Calculated properties

| Formula | Symmetry | Case | Functional | Result |
|---|---|---|---|---|
| rhombohedral SbBPAs | R3m, rhombohedral | - | HSE06 hybrid DFT | DOS near E_F (about ±0.2 eV) 0.189 states/eV per atom; mean Fermi velocity ⟨v_F⟩ 15.56 10⁵ m/s |
| ZnAu2Ga | P63/mmc | at 10 GPa | r2SCAN meta-GGA | DOS near E_F (about ±0.2 eV) 0.172 states/eV per atom |
| AlTi2C MAX phase | P63/mmc, hexagonal | -2% uniaxial strain along [1-100] | r2SCAN meta-GGA | V/N 13.7 A^3/atom |
| rhombohedral ordered In0.4Al0.6As0.2P0.8 | R3m, rhombohedral | -0.8% biaxial strain in the (0001) plane | r2SCAN meta-GGA | computed lowest direct bandgap 1.622 eV |
| tetragonal Sn6Ru4Y | I-42m, tetragonal | - | r2SCAN meta-GGA | E_form -0.33 eV atom⁻¹ |
| cubic AlAuBaH6 | F-43m, cubic | - | DFT-LDA | computed bandgap energy 0.00 eV |
| orthorhombic ordered Cd0.5Hg0.5Se0.5Te0.5 | Pmm2, orthorhombic | +3% biaxial strain in the (010) plane | HSE06 hybrid DFT | computed bandgap energy 0.23 eV |
| LuTi2Ir2 | I4/mmm | - | HSE06 hybrid DFT | DOS near E_F (about ±0.2 eV) 0.734 states/eV per atom |